Calculated properties

Formula  Space group  Case  Functional  Unpaired-spin count for q = +3  Unpaired-spin count for q = +2  Unpaired-spin count for q = +1  Unpaired-spin count for q = -1
HgCd2SeS2  Cmc21  N on S's site  r2SCAN+rVV10 with HSE06 band edges  2  1  0.00  0.00